DFT results

Hf₃SiC (Pm3̄m); AM05; average DOS within approximately ±0.2 eV of the Fermi level: 0.703 states/eV per atom
WTa₃ (Fm3̄m), at the lattice parameters of V₃W; LDA (remark: without LO-TO splitting); maximum zone-center phonon frequency (no LO-TO splitting): 271 1/cm